- HfPtSe3Te (P3m1): LDA (VWN) electronic density of states near the Fermi level (within about 0.2 eV) 0.157 states/eV per atom
- BaAuGaGe2 (I-4m2): optPBE-vdW electronic density of states near the Fermi level (within about 0.2 eV) 0.287 states/eV per atom
- Au4CuIn (C2/m): optB86b-vdW electronic density of states near the Fermi level (within about 0.2 eV) 0.303 states/eV per atom
- Ba2SrRuO6 (I4/m), -1.5% biaxial strain in the (001) plane: r²SCAN+D3(BJ) (remark: not the ground state) electronic density of states near the Fermi level (within about 0.2 eV) 0.404 states/eV per atom, spin polarisation of the electronic states near the Fermi level 99.99 %, highest spin moment of any atom 1.180 μB